Computed values

| Formula | Space group | System | Theory | Remark | Result |
|---|---|---|---|---|---|
| AlMo3 | Pm-3n | carbon trapped by the aluminum vacancy, 6-fold Mo-coordinated C, relative to the defect-free host, chemical potentials of diamond and pure Al | DFT-r2SCAN | not checked against measurements | solution energy E_sol excluding zero-point energy 4.44 eV |
| the gas-phase abstraction Al(CH3CH(CH3)O)(CH3)2 + H → Al(CH3CH(CH3)O)(CH2)(CH3) + H2 | - | - | ωB97M-V//ωB97X-D3(BJ) | - | Eckart tunneling coefficient of the highest-lying transition state at 100 °C 4.3; Eckart tunneling coefficient of the highest-lying transition state at 200 °C 2.4; Eckart tunneling coefficient of the highest-lying transition state at 300 °C 1.8; Eckart tunneling coefficient of the highest-lying transition state at 400 °C 1.5 |
| SiH3N(CH3)2* → N(CH3)2* + SiH3* step on Si-terminated CoSi2(111) already holding 1.8 PF3* per nm² | - | surface cell area 1.12 nm² | harmonic transition-state theory on optB88-vdW//rev-vdW-DF2 | the same calculation in rev-vdW-DF2 missed its lab check on clean surfaces' barriers; a lower path may have been missed; any barrier to entering the layer is left out; may be too fast, as any rise to the separated fragments isn't counted | log₁₀ of the reaction probability per gas-surface collision at 300 °C, without blocking by the layer -1.9 |
| MoSi2 | I4/mmm | substitutional iridium impurity at the molybdenum site, Δμ_i ≤ 0 and vacancy E_f ≥ 0 as the only bounds on the rich limits, no limits from other compounds | DFT-r2SCAN | not checked against measurements; may not be converged with the cell's size | Ir impurity formation energy in the Mo-rich limit, referenced to bulk Ir 1.27 eV; Ir impurity formation energy in the Si-rich limit, referenced to bulk Ir -0.14 eV |
| hydroxylated α-cristobalite SiO2(101) (single silanols, 4.9 OH/nm²) | - | In atom (in CH2In; bonded to C, and to 2 O of the surface) of the adsorbed product of the step O-InMe2* → O-In(CH2)* + CH4 (earlier: InMe3 binds at O-H and loses Me as CH4), adsorbed at an areal density of 0.61/nm² | r2SCAN ΔSCF on r2SCAN+rVV10 geometries | its lab check passed, but had no case like this; its calibration, in a metal, may not carry over; the product may have lower forms | In 3d5/2 BE (vs. E_vac of the adsorbate-free surface, one-point calibration to experiment) 450.94 eV |
| wurtzite AlN | P63mc | Si on Al's site next to interstitial N, charge -1, spin 1/2, about C1 symmetry, nucleus: N with 1 Si at 1.82 Å and 3 Al at 1.89 to 1.90 Å, 1.82 Å from the atom with the most spin, mean of 2 alike | r2SCAN on HSE06 geometries | this charge is never the stable one | ¹⁴N nuclear quadrupole coupling constant 0.86 MHz; Voronoi spin population of the atom 0.080 electrons |
| HCO on the (0001) face of ruthenium precovered by 1,3-cyclohexadiene at 1.9 per nm² | - | 1.59 nm² cell, chd: 1,3-cyclohexadiene | RPBE//rev-vdW-DF2 | the same calculation in rev-vdW-DF2 missed its lab check on clean surfaces; an adsorbed state may be short-lived; the clean surface's cell may differ in width | change in adsorption energy relative to the clean surface (positive = weaker binding) 0.02 eV |
| reaction CO* → C* + O* on Al-terminated RuAl(100) precovered with 11.2 CO per nm² | - | surface cell area 1.07 nm² | r2SCAN+rVV10//rev-vdW-DF2 | not checked against measurements; an adsorbed state may be short-lived; the layer rearranges into a higher form than its reference, and a lower one may exist | ΔE of reaction with adsorbates at infinite separation 0.29 eV |